Simulation summary

compound; space group; system; method; theoretical maximum gap around the Fermi energy [eV]; theoretical E_LUMO − E_HOMO [eV]; lab value
quartz (silicon dioxide); #152; neutral native O interstitial, supercell size: 27 atoms; PBE+D4; 4.768; 4.768; undoped SiO2 (α-quartz, P3121): band gap 8.9 eV
lithium niobite; #194; -; HSE06@PBE; 2.403; 2.403; -
AlCu2ScO4; #12; neutral Sc on the Al site, supercell size: 32 atoms; DFT-PBEsol; 2.103; 2.103; -
PbF2; Immm; under +1.6% of biaxial strain in the (110) plane; DFT (LDA); 4.208; 4.208; unstrained PbF2 (phase not stated): band gap 5.8 eV (300 K)